hydrogen interstitial in low-density a-InGaZnO4 with a density of 5.53 g cm⁻³ (mean value for oxygen sites that each bond to 4 indium atoms) was studied in DFT-r2SCAN (remark: a learned potential made the glass; not checked against measurements), where its E − ⟨E⟩ over O sites at q = +1 equals 0.18 eV.